1. RbLi2AcBi2 [P-3m1, no. 164]: DFT (PBEsol) lowest optical phonon at the zone centre (negative if imaginary) 52.06 cm⁻¹
2. Pd6CuAl2 [Fmmm]: PET-MAD-S 1.6 (machine-learned potential) lowest optical phonon at the zone centre (negative if imaginary) 90.32 cm⁻¹